When monoclinic Cs6Au2IBr3 in C2 is calculated with WC (remark: doubtful: it includes the strain energy of another functional's geometry), the formation energy is -1.27 eV per atom. We ran vdW-DF-cx on orthorhombic Ba2AgO3 in Immm and found that its formation energy is -2.06 eV per atom. When B5N2P2Sb in R3m is calculated with HSE06 hybrid DFT, the formation energy is 0.19 eV per atom. We ran HSE06 hybrid DFT on monoclinic AgAuSe2 in C2/m (remark: doubtful: it includes the strain energy of another functional's geometry) and found that its formation energy is -0.12 eV per atom. We ran MACE-MPA-0 (machine-learned potential) on hexagonal Sc3CoAl3Sn2 in P-62m and found that its formation energy is -0.57 eV per atom. When Au5Tl in Cmmm is calculated with DFT (PBEsol), the formation energy is 0.06 eV per atom. We ran DFT (PBEsol) on triclinic Au2Al2Se3S in P1 and found that its formation energy is -0.53 eV per atom. When cubic AgAuSn in F-43m is calculated with revTPSS, the formation energy is -0.03 eV per atom. When hexagonal Ta2NiAl3 in P63/mmc is calculated with r²SCAN+rVV10, the formation energy is -0.53 eV per atom. We ran r2SCAN meta-GGA on cubic BaY3Pd in Pm-3m and found that its formation energy is -0.23 eV per atom. We ran optB88-vdW on tetragonal LaRh2GeP in I4mm and found that its formation energy is -0.98 eV per atom. When CuPt4 in I4/m is calculated with TM (remark: doubtful: it includes the strain energy of another functional's geometry), the formation energy is -0.06 eV per atom. When Cd2Zn2S3Se in Pmm2 is calculated with PET-MAD-S 1.6 (machine-learned potential), the formation energy is -0.88 eV per atom. We ran DFT-LDA on orthorhombic Pd4Ge in Cmmm (remark: doubtful: it includes the strain energy of another functional's geometry) and found that its formation energy is -0.31 eV per atom. We ran DFT-LDA on tetragonal Ba3PtO4 in I4/mmm and found that its formation energy is -2.37 eV per atom. We ran HSE06 hybrid DFT on Fr2KSbH2F4 in I4/mmm and found that its formation energy is -1.69 eV per atom. We ran MACE-MPA-0 (machine-learned potential) on monoclinic TaNbPt2Pd8 in C2/m and found that its formation energy is -0.44 eV per atom. When AlIn3S4Se2 in Cm is calculated with optB88-vdW, the formation energy is -0.76 eV per atom. We ran DFT (PBEsol) on orthorhombic Y2MnCo2 in Immm and found that its formation energy is -0.11 eV per atom. We ran HSE06 hybrid DFT on AlGa4N4P in Cm and found that its formation energy is -0.57 eV per atom. When tetragonal SrPt2B2C in I4/mmm is calculated with AM05 (remark: doubtful: it includes the strain energy of another functional's geometry), the formation energy is -0.48 eV per atom. We ran DFT (PBEsol) on monoclinic SnSi4Ge2C3 in Cm and found that its formation energy is 0.28 eV per atom. When tetragonal TiZr2Zn3 in P4/mmm is calculated with HSE06 hybrid DFT, the formation energy is -0.25 eV per atom. When monoclinic SrPbCdO2ICl in Cm is calculated with DFT (PBEsol), the formation energy is -1.62 eV per atom. When tetragonal MgCd2HgTe4 in P-42m is calculated with DFT-LDA, the formation energy is -0.37 eV per atom. When monoclinic HgCPN in P21/m is calculated with optPBE-vdW, the formation energy is 0.26 eV per atom. When Ti3Pd in I4/mmm is calculated with TPSS, the formation energy is -0.22 eV per atom. We ran r²SCAN+rVV10 on monoclinic HgCP2 in P21/c and found that its formation energy is 0.62 eV per atom. We ran revTPSS on cubic MnCo3Se4 in P-43m (remark: doubtful: it includes the strain energy of another functional's geometry) and found that its formation energy is 0.00 eV per atom. When rhombohedral Mg2NiCu3 in R-3m is calculated with PET-OMat-S (machine-learned potential), the formation energy is -0.17 eV per atom. We ran SevenNet-l3i5 (machine-learned potential) on hexagonal Ti3GaN2 in P63/mmc and found that its formation energy is -1.45 eV per atom. When tetragonal Mo2NbIr in P42/mmc is calculated with MS-PBEl (remark: doubtful: it includes the strain energy of another functional's geometry), the formation energy is -0.21 eV per atom.